Computed values

formula; system; theory; remark; result
SH/H-terminated Ge(100)-(2×1), one of each per dimer, with all SH groups on the same side of the dimer row; reaction S-H* + AlMe3 → S-AlMe2* + CH4 (first ligand exchange), in-plane supercell area 1.28 nm²; transition-state theory on HSE06-D3(BJ)//r2SCAN+rVV10; r2SCAN+rVV10 missed its lab check on barriers; "log10 of the reaction rate per free site in s⁻¹ from the gas at 1 Torr and 100 °C 3.2; log10 of the reaction rate per free site in s⁻¹ from the gas at 1 Torr and 200 °C 2.4; log10 of the reaction rate per free site in s⁻¹ from the gas at 1 Torr and 300 °C 1.8; log10 of the reaction rate per free site in s⁻¹ from the gas at 1 Torr and 400 °C 1.5; log k (base 10, s⁻¹) referenced to the adsorbed state, T = 100 °C 5.4; log k (base 10, s⁻¹) referenced to the adsorbed state, T = 200 °C 7.0"
α-cristobalite SiO2(101) with 4.9 single silanols per nm²; "reaction O-Mn(iPr-amd)* + NH3 → O-Mn(NH2)* + HiPr-amd (co-reactant's ligand exchange; following O-H* + Mn(iPr-amd)2 → O-Mn(iPr-amd)* + HiPr-amd; the grafted Mn is bonded to one O and one OH of the surface; iPr-amd = N,N'-diisopropylacetamidinato), 1.63 nm² cell"; transition-state theory on RPBE//r2SCAN+rVV10; "r2SCAN+rVV10 missed its lab check on barriers; a barrierless path may exist"; "log10 of the reaction rate per free site in s⁻¹ from the gas at 1 Torr and 100 °C -3.3; log10 of the reaction rate per free site in s⁻¹ from the gas at 1 Torr and 200 °C -2.2; log10 of the reaction rate per free site in s⁻¹ from the gas at 1 Torr and 300 °C -1.5; log10 of the reaction rate per free site in s⁻¹ from the gas at 1 Torr and 400 °C -0.9; log k (base 10, s⁻¹) referenced to the adsorbed state, T = 100 °C 0.8; log k (base 10, s⁻¹) referenced to the adsorbed state, T = 200 °C 3.2"
otherwise H-saturated 4H-SiC(0001); reaction H(g) + NH2* → NH* + H2(g) (abstraction by a radical) at a surface Si atom, H bonded to a neighbouring Si, A = 0.98 nm² per cell; transition-state theory on ωB97M-V//r2SCAN+rVV10 with a CCSD(T) cluster correction; r2SCAN+rVV10 missed its lab check on barriers; "log10 of the reaction rate per free site in s⁻¹ from the gas at 1 Torr and 1100 °C 2.1; log10 of the reaction rate per free site in s⁻¹ from the gas at 1 Torr and 1350 °C 2.6; log10 of the reaction rate per free site in s⁻¹ from the gas at 1 Torr and 1600 °C 2.9"
H-terminated Si(110) (one H per surface Si atom); "etch step (*Si)Si(OH)3 + H2O(g) → *SiH + Si(OH)4(g) (H2O breaking the last Si-Si back bond; once the site has reacted with 2 H2O), A_cell = 1.25 nm²"; transition-state theory on r2SCAN+rVV10; this method missed its lab check on barriers; "log10 of the reaction rate per free site in s⁻¹ from the gas phase at 1 Torr and 25 °C -10.4; log10 of the reaction rate per free site in s⁻¹ from the gas phase at 1 Torr and 250 °C -5.3; log10 of the reaction rate per free site in s⁻¹ from the gas phase at 1 Torr and 600 °C -2.5; decadic logarithm of the barrier-crossing rate constant in s⁻¹ from the adsorbed state at 25 °C -7.5; decadic logarithm of the barrier-crossing rate constant in s⁻¹ from the adsorbed state at 250 °C 0.7; decadic logarithm of the barrier-crossing rate constant in s⁻¹ from the adsorbed state at 600 °C 5.0"
β-Si3N4(0001) with 6.0 F and 6.0 NH per nm²; ligand transfer F* + SiHCl(CH3)2 → Cl* + SiHF(CH3)2, which hands Cl to a top Si atom (originally bonded to 3 N and 1 F), 1.50 nm² cell; transition-state theory on HSE06-D3(BJ)//r2SCAN+rVV10; r2SCAN+rVV10 missed its lab check on barriers; "log10 of the reaction rate per free site (s⁻¹) from the gas at 1 Torr and 150 °C -21.5; log10 of the reaction rate per free site (s⁻¹) from the gas at 1 Torr and 250 °C -17.4; log10 of the reaction rate per free site (s⁻¹) from the gas at 1 Torr and 350 °C -14.5; common logarithm of the elementary-step rate constant in s⁻¹ at 150 °C, referenced to the adsorbed state -15.7; common logarithm of the elementary-step rate constant in s⁻¹ at 250 °C, referenced to the adsorbed state -10.4; common logarithm of the elementary-step rate constant in s⁻¹ at 350 °C, referenced to the adsorbed state -6.8"
uncovered GaAs (110) crystal face; etch step NF3(g) → F (on 1 Ga) + NF2 (on 1 As) (NF3 breaking its N-F bond), A_cell = 1.35 nm²; transition-state theory on r2SCAN+rVV10; not checked against measurements; "log10 of the reaction rate per free site in s⁻¹ from the gas phase at 1 Torr and 25 °C 3.7; log10 of the reaction rate per free site in s⁻¹ from the gas phase at 1 Torr and 250 °C 3.1; log10 of the reaction rate per free site in s⁻¹ from the gas phase at 1 Torr and 600 °C 3.0; decadic logarithm of the barrier-crossing rate constant in s⁻¹ from the adsorbed state at 25 °C 11.0; decadic logarithm of the barrier-crossing rate constant in s⁻¹ from the adsorbed state at 250 °C 11.7"